Compound & Case & Theory & Remark & Result \\
\hline
H-passivated Si(110) (one H per top-layer Si) after substitution of F for H at 9.6 nm⁻² & recoil ejection of F from the surface, kick along the outward normal to the F atom, which has 1 F-Si bond to the surface and lies 0.05 Å below the highest atom, 1.25 nm² cell at 0 K, one trajectory after a recoil of 7.238 eV & r2SCAN molecular dynamics & - & normal kinetic energy of the F atom at 6.52 fs 5.75 eV; normal kinetic energy of the F atom at 14.16 fs 3.78 eV; normal kinetic energy of the F atom at 23.58 fs 2.26 eV; normal kinetic energy of the F atom at 35.4 fs 1.33 eV; normal kinetic energy of the F atom at 49.9 fs 0.82 eV; normal kinetic energy of the F atom at 70.04 fs 0.54 eV \\
rearranged form of amorphous Al2O3 with F & recoil ejection of F from the surface, kick along the outward normal to the F atom, which has 2 F-Al bonds to the surface and lies 1.58 Å below the highest atom, 1.11 nm² cell at 0 K, one trajectory after a recoil of 9.44 eV & r2SCAN molecular dynamics & a learned potential made the glass & normal kinetic energy of the F atom at 60.2 fs 1.44 eV \\
aminated monoclinic HfO2(001), with 3.8 bridging NH2 and 3.8 bridging OH per nm², then modified (added HF: 0.9 per nm²) & recoil ejection of F from the surface, kick along the outward normal to the F atom, which has 2 F-Hf bonds to the surface and lies 1.60 Å below the highest atom, 1.06 nm² cell at 0 K, one trajectory after a recoil of 10.18 eV & r2SCAN molecular dynamics & the fragment may still share charge with the slab where its flight was stopped & normal kinetic energy of the F atom at 5.38 fs 9.31 eV; normal kinetic energy of the F atom at 11.12 fs 7.96 eV; normal kinetic energy of the F atom at 16.24 fs 7.11 eV; normal kinetic energy of the F atom at 22.74 fs 6.37 eV; normal kinetic energy of the F atom at 28.41 fs 5.85 eV; normal kinetic energy of the F atom at 35.51 fs 5.31 eV \\